First-principles data

Task: estimate the HSE12 result for Ag3Bi3ZrS8 (R-3m).
Answer: calculated largest energy gap near the Fermi level 1.505 eV and calculated HOMO-LUMO gap 1.505 eV

Q: What does MACE-MPA-0 (machine-learned potential) give for a (010)-oriented surface of Ge3Si (P21/m) (11.8-Å-thick slab passivated with hydrogen)?
A: The excess energy per unit surface area vs. the bulk and free H2 molecules is 0.252 J/m².

Task: estimate the SevenNet-l3i5+D3(BJ) (machine-learned potential) result for Cs2NaLaBr4Cl2 (I4/mmm).
Answer: maximum phonon frequency at Γ (simulation cell) 248.0 cm-1

Task: estimate the DFT-PBEsol result for a lead-on-indium substitution in Zr5In2Sn (I4/mcm) (1/8 substitution).
Answer: DOS near EF (about ±0.4 eV) 1.102 states/eV per atom

Q: What does DFT (r2SCAN) give for a zinc-on-palladium substitution in Sc4PdNi2Cu (R-3m) (1/4 substitution)?
A: The cell length a is 4.538 Å, the unit cell dimension c is 22.25 Å, the average distance from the dopant site to its 8 nearest neighbors is 2.800 Å and the volumetric strain based on volume per atom is 0.042 %.

Q: What does DFT-PBEsol give for Ga4Al2PBi4Sb (P1)?
A: The atomic volume is 28.9 Å³/atom.

Task: estimate the MACE-MPA-0 (machine-learned potential) result for MgRuNiGa (F-43m) (remark: without LO-TO splitting).
Answer: highest phonon wavenumber at q = 0 (without LO–TO splitting) 305 cm-1

Q: What does DFT (r2SCAN) give for Nb4C2SiGe (P-6m2)?
A: The formation energy from the elements is -0.63 eV/atom.

Q: What does vdW-DF2 give for an oxygen-on-nitrogen substitution (site 3 of 4) in Hf2CN (Pmm2) (1/8 substitution) (remark: doubtful: it includes the strain energy of another functional's geometry)?
A: The substitution energy is -1.73 eV.

Task: estimate the DFT (r2SCAN) result for a (001)-oriented surface of Fe2Ni (Pnma) (11.3 Å slab).
Answer: calculated band-gap energy 0.00 eV

Task: estimate the DFT-PBEsol result for Hf2AsP (R-3m).
Answer: bulk modulus 142 GPa

Task: estimate the DFT (r2SCAN) result for the neutral tantalum vacancy in HfTaPd6 (P63/mmc) (48-atom supercell, elemental reference states).
Answer: formation energy 1.18 eV